DFT results

Formula, Symmetry, Theory, Remark, E_form [eV per atom]
Sc5Ag4In, "P4/mmm, #123", DFT-LDA, doubtful: it includes the strain energy of another functional's geometry, -0.38
Hf4RhIn, "P4/mmm, #123", PET-OMat-S (machine-learned potential), -, -0.40
Ti2VPt, Ama2, MACE-MPA-0 (machine-learned potential), -, -0.59
Ti3CN2, "P4/nmm, #129", MS1, doubtful: it includes the strain energy of another functional's geometry, -1.50
ordered Cd0.75Zn0.25S0.5Se0.5, "Amm2, #38", GGA-PBEsol, -, -0.48
Ti4ZnGeC2, "P-6m2, #187", DFT-LDA, doubtful: it includes the strain energy of another functional's geometry, -0.75
Ti3Ir2In3, "P-62m, #189", GGA-PBEsol, -, -0.54
Mn3Cr2Fe3Co3Si5, R3m, OFR2, doubtful: it includes the strain energy of another functional's geometry, -0.36